First-principles data

Task: estimate the r²SCAN+rVV10 result for methoxo(methyl)bis(methylcyclopentadienyl)hafnium adsorbed on a full inhibitor layer of aniline (bound by aniline → C6H6N* + ½ H2; 5.4 per nm²) on clean Cu(111) (1.48 nm² cell).
Answer: shortest distance from the molecule's H to an inhibitor's H 2.20 Å, height of the precursor's Hf above the undisturbed layer's top heavy atom 4.1 Å and net Bader charge of the adsorbed molecule 0.00 e

Q: What does r²SCAN+rVV10 give for orthorhombic antipolar Hf0.5Zr0.5O2 (space group No. 61, Pbca) containing gallium on 6.25% of its cation sites and charge-balancing oxygen vacancies on 1.56% of its O sites (clamped to the polar phase's (111) plane at +3% biaxial strain, in its own lowest orientation, one quasi-random Hf15Zr15Ga2O63 cell)?
A: The mean Bader charge of Ga is 1.99 e, the mean Bader charge of Hf is 2.73 e, the mean Bader charge of Zr is 2.68 e and the mean Bader charge of O is -1.35 e.

Q: What does r2SCAN meta-GGA give for an In atom (bonded to 4 O; to 5 O without the defect; 2.13 Å from the defect) at an O vacancy (charge 0; the missing O was bonded to 2 In and 2 Zn; nearest metals Zn at 1.7 Å, In at 2.0 Å, In at 2.1 Å, Zn at 2.4 Å and In at 3.2 Å) in amorphous In-Ga-Zn oxide (In:Ga:Zn = 1:1:2) (remark: not checked against measurements; a learned potential made the glass; with the core hole its sign may differ)?
A: The initial-state In 1s binding-energy shift (relative to its element's mean in the defect-free film) is 0.75 eV and the initial-state In 1s binding-energy shift (relative to the same atom without the defect) is 0.27 eV.

Task: estimate the CCSD(T)//ωB97X-D3(BJ) result for the gas-phase dissociation InMe3(NH3) → InMe3 + NH3 (remark: not checked against measurements).
Answer: bond dissociation energy at 0 K 0.64 eV